Calculated properties

crystal  space group  system  method  remark  conduction-band effective mass [m_0]
Au3 Bi1 Na2 Rb1 Sb1  No. 160  -  SOGGA11  doubtful: the gap is so narrow that the bands may be inverted  0.19
Ga1 O3 Si1  No. 162  -  LAK  -  0.40
MgPbSe2  R3m  -  PBEsol  -  0.33
Ag2 Ca1 F8 Ge1  No. 65  -  r²SCAN+SOC  -  0.59
Ga2TeS  C2/m  sheet, 2 layers  r²SCAN+D3(BJ)  -  0.24
Cl1 Sb1 Te1  No. 156  -  TASK  -  0.22
ordered Sr₀.₅Ca₀.₅SeS  No. 30  -  GLLB-SC  -  0.50
ZnSnPSb  Cc  -  PBEsol  doubtful: the gap is so narrow that the bands may be inverted  0.03
Ir1 Nb1 Pb1  No. 216  -  HISS  -  0.30
C1 Ni1 O5  No. 1  nanosheet, 1 layer  HSE06  doubtful: the run may have ended in a false, metastable or unconverged electronic or spin state  3.10
Ag2 Ra1 Se4 Sn1  No. 23  -  HISS  -  0.25
Br1 F2 Na1 Sn1  No. 11  -  rev-vdW-DF2  -  0.65
Cd1 Mg1 S2 Se1 Zn1  No. 9  -  r2SCAN  -  0.20
Br3 Cl1 Cs2 Mg1  No. 71  -  r2SCAN  -  0.39
Cd1 Mg2 Se3  No. 9  -  MS0  -  0.21
Tl2O2ClBr  Pmm2  -  MS1  -  0.26
Bi3 S2 Sb1 Se4  No. 6  -  HSE06+D3(BJ)  -  0.13
Cs4 Mg1 P2  No. 166  -  MN15-L  doubtful: the gap is so narrow that the bands may be inverted  0.27
Bi1 Si1 Te3  No. 162  nanosheet, 2 layers  rVV10  -  0.11
Sc2AsPO8  Amm2  -  r2SCAN  -  1.06
ordered Mg₀.₂₅Cd₀.₇₅Se  No. 215  -  r²SCAN+D3(BJ)-ATM  -  0.14
GeSe  R-3m  sheet, 2 layers  r²SCAN+rVV10  doubtful  0.28
CdSnO3  P21/m  -  LDA  -  0.19
Al2AsSb  Pmc21  -  optB88-vdW  -  0.11
Mg1 Se3 Zn2  No. 119  -  r2SCAN  -  0.15
Cl6 Cs1 Hg1 Tl1  No. 149  -  rev-vdW-DF2  -  0.81
Hf1 Se3 Tl2  No. 11  -  HSE06  doubtful  0.45
B3 Ga1 N4  No. 215  -  r2SCAN  -  0.49
ordered Ga₀.₅Al₀.₅P₀.₂₅Sb₀.₅As₀.₂₅  No. 25  -  r2SCAN  -  0.15
ordered LaTa₀.₅Nb₀.₅O₄  No. 8  -  r2SCAN  -  1.13
BeHgPb2S4  P-42m  -  PBEsol  doubtful: the gap is so narrow that the bands may be inverted  0.44
Al1 Ba1 H1 Sn1  No. 156  -  HSE06  -  0.33